Computed values

At the r²SCAN+D3(BJ)+SOC level, ScTa3Nb5 [Imm2] (remark: doubtful: it includes the strain energy of another functional's geometry) shows a mixing enthalpy with respect to I4/mmm ScNb$_{8}$ and I4/mmm ScTa$_{8}$ of 1.297 meV atom⁻¹.